DFT results

Cu4Si2Se5S (Cm) by HSE06 → mass per unit volume 4.990 g/cm³, average nearest-neighbour interatomic distance 2.284 Å, a-axis lattice constant 6.706 Å, b 11.59 Å, unit-cell parameter c 6.315 Å, lattice parameter β (conventional cell) 90.58 deg
Mg3Y3PtPd2 (P31m), Ag substituting for Mg, 1 in 9 by HISS → D(E) averaged from about 0.4 eV below to about 0.4 eV above E_F 0.553 states/eV per atom
PdGeSe (Pca21) by r2SCAN → mass per unit volume 7.621 g/cm³, average nearest-neighbour interatomic distance 2.466 Å, a-axis lattice constant 6.067 Å, b 6.141 Å, unit-cell parameter c 6.036 Å, mean nearest-neighbour (NN) distance of selenium for a coordination number of 4 2.557 Å
BaBiO3 (R3), Ge substituting for Bi (site 2 of 2), 1 in 8 by r2SCAN → average distance from the dopant site to its 6 nearest neighbors 1.952 Å, relative change in volume per atom -2.784 %
(11-20) NiAuIn2 surface (P-3m1), 8.3 Å film by PET-OMat-S (machine-learned potential) → surface energy 0.73 J m-2
AuCu2In (I-4m2), neutral point defect In(Au), 36-atom cell by r2SCAN → D(E) averaged from about 0.4 eV below to about 0.4 eV above E_F 0.248 states/eV per atom
Nb2MoWB2 (Pm) by PBEsol → V/N 12.7 A^3/atom
Yb3Pt4 (R-3), point defect Pd(Pt) (site 1 of 3), 1 in 16 by PET-OMat-S (machine-learned potential) → substitution energy E_sub 0.48 eV
Tl11HgNb4S16 (I-4m2) by PBEsol → largest on-site spin moment 0.281 μ_B
(110) HfIrCoIn surface (F-43m), 6.7 Å film by PBEsol+SOC → WF 4.46 eV
NbNiCuAl (F-43m) by HSE06 → D(E) averaged from about 0.2 eV below to about 0.2 eV above E_F 0.385 states/eV per atom, ⟨v_F⟩ 5.457 10⁵ m/s
(11-20) HgGa4Sb4Te surface (R3m), 8.7 Å film by PBEsol → ionization potential (IP) 4.67 eV